Calculated properties

Task: estimate the r2SCAN + SOC result for holes in CaGa2SnO6 (R-3, no. 148).
Answer: Seebeck coefficient at 300 K (doping 1e+18 per cm³) 831 μV/K, Seebeck coefficient at 300 K (doping 1e+19 per cm³) 633 μV/K, Seebeck coefficient at 300 K (doping 1e+20 per cm³) 435 μV/K and Seebeck coefficient at 300 K (doping 1e+21 per cm³) 240 μV/K